DFT results

Q: What does r²SCAN give for the 193Ir Mössbauer spectrum of IrCu4Zn in Cmmm?
A: The quadrupole splitting (QS) at the Ir site is -1.45 mm/s, the EFG tensor eigenvalue V<sub>zz</sub> for Ir is -9.30 ×10²¹ V/m² and the η<sub>Q</sub>(Ir) is 0.21.

Q: What does r²SCAN give for the 197Au Mössbauer spectrum of Y<sub>3</sub>Mg<sub>3</sub>RhCuAu in No. 174?
A: The quadrupole splitting (QS) at the Au site is 1.86 mm/s, the EFG tensor eigenvalue V<sub>zz</sub> for Au is 17.5 ×10²¹ V/m² and the η<sub>Q</sub>(Au) is 0.00.

Q: What does r²SCAN give for the 197Au Mössbauer spectrum of Sr<sub>2</sub>Au<sub>4</sub>In<sub>5</sub> in No. 71?
A: The quadrupole splitting (QS) at the Au site is -1.40 mm/s, the EFG tensor eigenvalue V<sub>zz</sub> for Au is -13.1 ×10²¹ V/m² and the η<sub>Q</sub>(Au) is 0.15.

Task: estimate the r²SCAN result for the 197Au Mössbauer spectrum of LaPdAuSn2 in P21/m.
Answer: quadrupole splitting (QS) at the Au site -1.33 mm/s, EFG tensor eigenvalue V<sub>zz</sub> for Au -12.5 ×10²¹ V/m² and η<sub>Q</sub>(Au) 0.08